{"compound": "Ba2Ir2Si2B", "space_group": "C2/m", "method": "r²SCAN", "remark": "metallic, and in good metals electrons carry most of the heat", "Pugh's ratio B/G": 1.86, "longitudinal sound velocity [km/s]": 3.89, "shear-wave speed cs [km/s]": 2.18, "mean acoustic wave velocity [km/s]": 2.42, "Debye temperature [K]": 254, "minimal lattice thermal conductivity (k_min) [W/(m·K)]": 0.57}
{"compound": "Ca2ScPt3Si4", "space_group": "P-4m2", "method": "r²SCAN", "remark": "metallic, and in good metals electrons carry most of the heat", "Pugh's ratio B/G": 2.95, "longitudinal sound velocity [km/s]": 4.79, "shear-wave speed cs [km/s]": 2.31, "mean acoustic wave velocity [km/s]": 2.60, "Debye temperature [K]": 294, "minimal lattice thermal conductivity (k_min) [W/(m·K)]": 0.75}
{"compound": "La7Y2", "space_group": "P-31m", "method": "r²SCAN", "remark": "metallic, and in good metals electrons carry most of the heat", "Pugh's ratio B/G": 1.38, "longitudinal sound velocity [km/s]": 2.91, "shear-wave speed cs [km/s]": 1.76, "mean acoustic wave velocity [km/s]": 1.95, "Debye temperature [K]": 173, "minimal lattice thermal conductivity (k_min) [W/(m·K)]": 0.32}
{"compound": "NaBeAsO4", "space_group": "I-4", "method": "r²SCAN", "Pugh's ratio B/G": 1.60, "longitudinal sound velocity [km/s]": 5.97, "shear-wave speed cs [km/s]": 3.49, "mean acoustic wave velocity [km/s]": 3.87, "Debye temperature [K]": 503, "minimal lattice thermal conductivity (k_min) [W/(m·K)]": 1.4}
{"compound": "Hf3Cu4", "space_group": "I4/mmm", "method": "r²SCAN", "remark": "metallic, and in good metals electrons carry most of the heat", "Pugh's ratio B/G": 2.34, "longitudinal sound velocity [km/s]": 4.33, "shear-wave speed cs [km/s]": 2.26, "mean acoustic wave velocity [km/s]": 2.52, "Debye temperature [K]": 299, "minimal lattice thermal conductivity (k_min) [W/(m·K)]": 0.78}
{"compound": "YPd2Au3", "space_group": "Imm2", "method": "r²SCAN", "remark": "metallic, and in good metals electrons carry most of the heat", "Pugh's ratio B/G": 2.98, "longitudinal sound velocity [km/s]": 3.89, "shear-wave speed cs [km/s]": 1.88, "mean acoustic wave velocity [km/s]": 2.11, "Debye temperature [K]": 238, "minimal lattice thermal conductivity (k_min) [W/(m·K)]": 0.61}
{"compound": "LaScZn10", "space_group": "Pmmm", "method": "r²SCAN", "remark": "metallic, and in good metals electrons carry most of the heat", "Pugh's ratio B/G": 1.82, "longitudinal sound velocity [km/s]": 4.69, "shear-wave speed cs [km/s]": 2.65, "mean acoustic wave velocity [km/s]": 2.94, "Debye temperature [K]": 343, "minimal lattice thermal conductivity (k_min) [W/(m·K)]": 0.85}
{"compound": "Ti4CoRh", "space_group": "P4/mmm", "method": "r²SCAN", "remark": "metallic, and in good metals electrons carry most of the heat", "Pugh's ratio B/G": 1.86, "longitudinal sound velocity [km/s]": 6.36, "shear-wave speed cs [km/s]": 3.56, "mean acoustic wave velocity [km/s]": 3.96, "Debye temperature [K]": 480, "minimal lattice thermal conductivity (k_min) [W/(m·K)]": 1.2}
{"compound": "AgCuScF6", "space_group": "C2/c", "method": "r²SCAN", "Pugh's ratio B/G": 3.10, "longitudinal sound velocity [km/s]": 3.80, "shear-wave speed cs [km/s]": 1.81, "mean acoustic wave velocity [km/s]": 2.03, "Debye temperature [K]": 249, "minimal lattice thermal conductivity (k_min) [W/(m·K)]": 0.70}
{"compound": "PbTeF6", "space_group": "P21/c", "method": "r²SCAN", "Pugh's ratio B/G": 1.57, "longitudinal sound velocity [km/s]": 2.75, "shear-wave speed cs [km/s]": 1.61, "mean acoustic wave velocity [km/s]": 1.79, "Debye temperature [K]": 214, "minimal lattice thermal conductivity (k_min) [W/(m·K)]": 0.54}
{"compound": "Pd2Pt2Cu", "space_group": "Immm", "method": "r²SCAN", "remark": "metallic, and in good metals electrons carry most of the heat", "Pugh's ratio B/G": 3.66, "longitudinal sound velocity [km/s]": 4.36, "shear-wave speed cs [km/s]": 1.95, "mean acoustic wave velocity [km/s]": 2.20, "Debye temperature [K]": 269, "minimal lattice thermal conductivity (k_min) [W/(m·K)]": 0.77}
{"compound": "C12H16Cu3N16O2", "space_group": "C2/m", "method": "r²SCAN+rVV10", "Pugh's ratio B/G": 2.72, "longitudinal sound velocity [km/s]": 4.95, "shear-wave speed cs [km/s]": 2.46, "mean acoustic wave velocity [km/s]": 2.76, "Debye temperature [K]": 388, "minimal lattice thermal conductivity (k_min) [W/(m·K)]": 1.2}